CdBaSbH in P4/nmm
functional: r2SCAN+rVV10
energy separation between the two highest valence bands: 0.14 eV

LiSrTeBr in R-3m
functional: HSE06
computed electronic band gap: 3.65 eV

TaTiO4 in I4_1md
functional: r2SCAN+U
mean net atomic charge of Ti from Bader analysis: 2.11 e
mean net atomic charge of Ta from Bader analysis: 3.05 e
mean net atomic charge of O from Bader analysis: -1.29 e

SrIrIn6 in P4/mmm
functional: r2SCAN
average QTAIM atomic volume of Sr: 22.0 Å3
average QTAIM atomic volume of Ir: 25.7 Å3
average QTAIM atomic volume of In: 26.2 Å3

InCa2SrO in P4/mmm
functional: r2SCAN+rVV10
EFG Vzz (Sr): -2.47 ×10²¹ V/m²
electric field gradient asymmetry η at the strontium nucleus: 0.00
magnitude of the Sr quadrupole coupling constant: 18.2 MHz
highest zero-field quadrupole resonance frequency of the Sr nuclei: 3.04 MHz
EFG Vzz (Ca): -3.82 ×10²¹ V/m²
electric field gradient asymmetry η at the calcium nucleus: 0.23

Y2Cr4Al3C3 in C2/c
functional: r2SCAN
stiffness coefficient c46: 0.2 GPa

Au3Mg6Ba2 in P-62m
functional: r2SCAN
unscreened plasma frequency: 3.77 eV
rms Fermi velocity ⟨v_F²⟩^(1/2): 5.19 ×10⁵ m/s
product of electrical resistivity ρ and carrier mean free path λ: 19.5 ×10⁻¹⁶ Ω m²
smallest principal plasma frequency: 3.32 eV
maximum Drude plasma frequency: 4.53 eV
resistivity–mean free path product along the best axis: 13.8 ×10⁻¹⁶ Ω m²

Au3Ni4YO12 in Im-3
functional: r2SCAN+U
EFG Vzz (Y): 0.00 ×10²¹ V/m²
EFG Vzz (Ni): -0.94 ×10²¹ V/m²
electric field gradient asymmetry η at the nickel nucleus: 0.00
magnitude of the Ni quadrupole coupling constant: 3.69 MHz
highest zero-field quadrupole resonance frequency of the Ni nuclei: 1.84 MHz
EFG Vzz (O): -13.7 ×10²¹ V/m²

PtTi6C4 in Cmcm
functional: r2SCAN
imaginary part of the interband dielectric function at 3 eV: 15
imaginary part of the interband dielectric function at 5 eV: 11

Mn4LaP12 in Im-3
functional: r2SCAN
Re(ε) at 633 nm: 18
imaginary permittivity ε″ at 633 nm: 11

CoFe3Y2 in R-3m
functional: r2SCAN
spectral reflectance R(λ) at 450 nm: 52 %
spectral reflectance R(λ) at 550 nm: 55 %
spectral reflectance R(λ) at 633 nm: 59 %
spectral reflectance R(λ) at 650 nm: 60 %

Cu5Sc4La in P4/mmm
functional: r2SCAN
Re(ε) at 633 nm: -4.0
imaginary permittivity ε″ at 633 nm: 8.8

Cu2Sr3O6 in I4/mmm
functional: r2SCAN
n(Cu 3d) per atom summed over filled states: 9.0
occupied Cu 3d band center relative to the Fermi level: -3.68 eV
n(O 2p) per atom summed over filled states: 5.2
occupied O 2p band center relative to the Fermi level: -2.47 eV

GaK3O3 in C2/m
functional: r2SCAN
n(K 3p) per atom summed over filled states: 6.0
mean energy of the filled potassium 3p states measured from the valence band edge: -12.46 eV
n(Ga 4s) per atom summed over filled states: 0.6
mean energy of the filled gallium 4s states measured from the valence band edge: -5.41 eV
n(Ga 4p) per atom summed over filled states: 0.8
mean energy of the filled gallium 4p states measured from the valence band edge: -2.17 eV

CoCrZr in Amm2
functional: r2SCAN
n(Zr 4d) per atom summed over filled states: 3.1
occupied Zr 4d band center relative to the Fermi level: -2.05 eV
n(Cr 3d) per atom summed over filled states: 5.1
occupied Cr 3d band center relative to the Fermi level: -1.88 eV
n(Co 3d) per atom summed over filled states: 7.7
occupied Co 3d band center relative to the Fermi level: -2.49 eV

Na2CdPO4F in Pnma
functional: r2SCAN
density-of-states mass of conduction electrons: 0.49 m0
effective density of states in the conduction band at 300 K: 8.5e+18 per cm³
energy separation to the next conduction band: 0.79 eV
effective mass of holes: 2.2 m0
m*_DOS,h: 5.2 m0
VB effective density of states at 300 K: 3e+20 per cm³